First-principles data

Within B3LYP-D4/C-PCM with no outer waters, MoOF₃(OH)₂²⁻ (aq) (six-coordinate octahedral, total spin 1/2) is found to have an O–H bond length of the H with the most positive partial charge of 0.970 angstrom, a zero point energy EZP of 89.2 kJ/mol and a number of atoms coordinated to Mo of 6. Within r2SCAN-D4/SMD//B3LYP-D4 with no outer waters, the aqueous conversion of [Bi(C2H3O2)(H2O)6]²⁺ (dodecahedral, singlet, ligand bound by 2 carboxyl O) to [Bi(C2H3O2)(H2O)7]²⁺ (square antiprismatic, singlet, ligand bound by 1 carboxyl O) (balanced by liquid water; ligand, in any protonation state: acetate) (remark: not checked against measurements) is found to have a ΔG⦵ at 25 °C of 14.7 kJ/mol.